First-principles data

perovskite RbMnF3 was studied in hybrid DFT (HSE06), where its computed smallest direct band-gap energy Eg,dir equals 5.57 eV.
Within hybrid DFT (HSE06), orthorhombic TlRa2LaCu2O7 (Pmm2) is found to have a computed smallest direct band-gap energy Eg,dir of 2.27 eV and a computed E_gap with SO coupling of 2.25 eV.
Experimentally, Ag2ZnGeS4 (tetragonal, I-42m) has a band gap of 2.5 eV. kesterite Ag2ZnGeS4 (I-4) was studied in hybrid DFT (HSE06), where its computed smallest direct band-gap energy Eg,dir equals 2.16 eV and its computed E_gap with SO coupling equals 2.15 eV.
AuUI6 (C2/m) was studied in r2SCAN+rVV10, where its computed smallest direct band-gap energy Eg,dir equals 0.09 eV and its computed E_gap with SO coupling equals 0.00 eV.
Within r2SCAN+U, monoclinic MnCrF5 (C2/c) is found to have a computed smallest direct band-gap energy Eg,dir of 2.44 eV.
LaMnGaO5 (Pbam) was studied in hybrid DFT (HSE06), where its computed smallest direct band-gap energy Eg,dir equals 3.32 eV.
rhombohedral KLiBe2Cl6 (R-3) was studied in hybrid DFT (HSE06), where its computed smallest direct band-gap energy Eg,dir equals 7.30 eV and its computed E_gap with SO coupling equals 7.26 eV.
K3PrBi2Se6 (C2/m) was studied in r2SCAN+rVV10 (remark: 4f levels left out), where its computed smallest direct band-gap energy Eg,dir equals 2.41 eV.
Within hybrid DFT (HSE06), SrMnSeO6 (P312) is found to have a computed smallest direct band-gap energy Eg,dir of 4.11 eV.
Within hybrid DFT (HSE06), monoclinic CsFeAsF6 (C2) is found to have a computed smallest direct band-gap energy Eg,dir of 4.11 eV.
Within r2SCAN+U, triclinic CeHfV2O6 (P1) is found to have a computed smallest direct band-gap energy Eg,dir of 0.70 eV and a computed E_gap with SO coupling of 0.66 eV.
Within hybrid DFT (HSE06), cubic Ac2Pu2O7 (Fd-3m) is found to have a computed smallest direct band-gap energy Eg,dir of 3.11 eV.